α-TiCr2, Ru_Cr center, 1/16 substitution / DFT (LDA) / DOS near E_F (about ±0.4 eV): 0.716 states/eV per atom
monoclinic Al3 As5 Ga3 N1 in Pm, monoclinic, V_As (q = 0) center (site 4 of 5), 24-site supercell, all Δμ = 0 relative to the elemental phases / r²SCAN+SOC (remark: doubtful: it includes the strain energy of another functional's geometry) / formation energy: 3.18 eV
Sc3GaO in Cmcm, (110) surface, 12.7 Å film / r²SCAN+D3(BJ)-ATM / surface formation energy: 1.65 J m⁻²
La2PdAs2 in P63/mmc, Ni substituting for Pd, 1 in 6 / DFT (r2SCAN) / ΔE_sub: 0.72 eV